Calculated properties

According to HISS, the (010) surface of MnFe3PtNi3 (Imm2) (9.0 Å film) (remark: doubtful: it includes the strain energy of another functional's geometry) has a surface energy of 1.45 J/m2.

According to MACE-MPA-0 (machine-learned potential), the (11-20) surface of Ti2RhN (R-3m) (5.8 Å film) has a surface energy of 2.18 J/m2.

According to HSEsol, ThCuPO (100) (No. 129) (film thickness 3.9 Å) (remark: doubtful: it includes the strain energy of another functional's geometry) has a surface energy of 1.40 J/m2.

According to hybrid DFT (HSE06), Sc$_{2}$N (11$\bar{2}$0) (No. 166) (film thickness 8.0 Å) (remark: doubtful: it includes the strain energy of another functional's geometry) has a surface energy of 1.73 J/m2.

According to DFT (PBEsol), the (11-20) surface of RbMgIrCl6 (P312) (12.5 Å film) has a surface energy of 0.41 J/m2.

At the N12 level, the (10-10) surface of NiIn6Bi2 (P-62m) (20.6 Å film) (remark: doubtful: it includes the strain energy of another functional's geometry) shows a surface energy of 0.34 J/m2.

According to DFT (PBEsol), Co$_{2}$AuCu$_{3}$Sn$_{6}$ (11$\bar{2}$0) (No. 149) (film thickness 7.0 Å) has a surface energy of 1.06 J/m2.

At the DFT (r2SCAN) level, Y$_{2}$ZnIn (110) (No. 123) (film thickness 7.6 Å) shows a surface energy of 1.07 J/m2.

At the hybrid DFT (HSE06) level, ordered Cd$_{0.6}$Zn$_{0.4}$S (100) (No. 5) (film thickness 17.9 Å) shows a surface energy of 0.84 J/m2.

According to DFT (PBEsol), Cs$_{2}$MoOBr$_{5}$ (100) (No. 107) (film thickness 15.0 Å) has a surface energy of 0.09 J/m2.

According to hybrid DFT (HSE06), Cd$_{3}$Hg$_{2}$SeTe$_{4}$ (100) (No. 44) (film thickness 6.8 Å) has a surface energy of 0.21 J/m2.

At the hybrid DFT (HSE06) level, ordered Ba$_{0.8}$Sr$_{0.2}$Zn (110) (No. 123) (film thickness 11.2 Å) (remark: doubtful: it includes the strain energy of another functional's geometry) shows a surface energy of 0.44 J/m2.

According to DFT (r2SCAN), magnesium hexafluorostannate (11$\bar{2}$0) (No. 148) (film thickness 5.3 Å) (remark: doubtful: the cells may differ in a second way, such as a distortion that only some of them made, so their differences needn't come from the stated change) has a surface energy of 0.65 J/m2.

At the HSE12 level, SrMnTeO$_{6}$ (11$\bar{2}$0) (No. 149) (film thickness 7.6 Å) (remark: doubtful: it includes the strain energy of another functional's geometry) shows a surface energy of 1.30 J/m2.

At the r2SCAN+SOC level, the (101) surface of AuAg2S2 (I4/mmm) (3.6 Å film) (remark: doubtful: it includes the strain energy of another functional's geometry) shows a surface energy of 0.44 J/m2.

According to AM05, RuAl$_{2}$ (001) (No. 139) (film thickness 12.6 Å) (remark: doubtful: it includes the strain energy of another functional's geometry) has a surface energy of 1.96 J/m2.

At the MACE-MPA-0 (machine-learned potential) level, AuAsO$_{4}$ (100) (No. 82) (film thickness 12.1 Å) shows a surface energy of 0.29 J/m2.

According to DFT (r2SCAN), the (11-20) surface of IrSb (P63/mmc) (6.0 Å film) has a surface energy of 1.28 J/m2.

At the r2SCAN+SOC level, SrCaAu$_{2}$Zn$_{2}$ (11$\bar{2}$0) (No. 164) (film thickness 6.8 Å) (remark: doubtful: it includes the strain energy of another functional's geometry) shows a surface energy of 0.94 J/m2.

According to DFT (r2SCAN), Sc$_{5}$Bi$_{4}$Se (110) (No. 139) (film thickness 11.7 Å) has a surface energy of 0.43 J/m2.

According to r2SCAN+SOC, Zr$_{4}$RhGe (100) (No. 97) (film thickness 9.8 Å) (remark: doubtful: it includes the strain energy of another functional's geometry) has a surface energy of 2.08 J/m2.

According to r2SCAN+D3(BJ), cubic potassium fluorogermanate (110) (film thickness 8.7 Å) has a surface energy of 0.29 J/m2.

According to hybrid DFT (HSE06), Mg$_{4}$IrPdIn$_{2}$ (11$\bar{2}$0) (No. 187) (film thickness 11.5 Å) (remark: doubtful: it includes the strain energy of another functional's geometry) has a surface energy of 1.05 J/m2.

At the MACE-MPA-0 (machine-learned potential) level, Co$_{4}$ZnAl$_{5}$ (110) (No. 123) (film thickness 8.0 Å) shows a surface energy of 1.71 J/m2.

At the DFT (PBEsol) level, the (110) surface of NbW2Mo (F-43m) (9.0 Å film) shows a surface energy of 3.21 J/m2.

At the MACE-MPA-0 (machine-learned potential) level, TiCrIrZn (110) (No. 216) (film thickness 8.5 Å) shows a surface energy of 1.88 J/m2.

At the DFT-LDA level, zirconium germanate (010) (No. 14) (film thickness 9.3 Å) (remark: doubtful: it includes the strain energy of another functional's geometry) shows a surface energy of 1.44 J/m2.

According to SevenNet-0+D3(BJ) (machine-learned potential), the (10-10) surface of BaCaF2 (R-3m) (6.3 Å film) has a surface energy of 0.36 J/m2.

According to vdW-DF-cx, double perovskite Ca$_{2}$NiWO$_{6}$ (010) (film thickness 11.0 Å) (remark: doubtful: it includes the strain energy of another functional's geometry) has a surface energy of 1.63 J/m2.

At the r2SCAN+rVV10 level, cobalt monogermanide (001) (No. 62) (film thickness 6.0 Å) shows a surface energy of 2.26 J/m2.

At the PET-OMAD-S (machine-learned potential) level, Mg$_{2}$RhSi (11$\bar{2}$0) (No. 194) (film thickness 10.4 Å) shows a surface energy of 1.31 J/m2.

According to WC, In$_{5}$NP$_{3}$As (11$\bar{2}$0) (No. 160) (film thickness 8.1 Å) (remark: doubtful: it includes the strain energy of another functional's geometry) has a surface energy of 0.53 J/m2.